Q: What does the study of adsorption in HSE06 (starting from r2SCAN+rVV10's structures) give for the (001) surface of Sc-Ni-Bi compound Sc11Ni8Bi11 (space group C2)?
A: The hybrid-DFT (HSE06) adsorption energy for *C is 2.86 eV.